Crystal; Space group; System; Functional; Result
Ca5PdAu4(110) surface; P4/mmm; 7.5 Å thick; DFT-r2SCAN; work function 2.86 eV
K2CuVS4; Fddd; -; DFT-r2SCAN; formation energy -1.22 eV/atom
Sn3PO4F3; P1; H substituting for O (1-fold site), 1 in 12; DFT (LDA); "net spin moment of the cell 1 μB; largest spin moment on one atom 0.296 μB"
Ga4Se3Te3; Cm; (010) surface, 6.1 Å film; DFT-HSE06; ionization energy 6.05 eV
BaCaSi; Pnma; (010) surface, 7.5 Å film; rMS-RPBEl; calculated band gap 0.30 eV
InTeS(001) surface; Cmcm; 14.2 Å thick; HSE12s+SOC; calculated band gap 0.00 eV
Ca4ZnCdN4; Cmmm; -; PET-OMAD-S (machine-learned potential); bulk modulus 82 GPa
ordered Hf0.8Ti0.2N(001) surface; I4/m; 6.7 Å thick; r2SCAN+SOC; density of states within about 0.2 eV of the Fermi level 0.321 states/eV per atom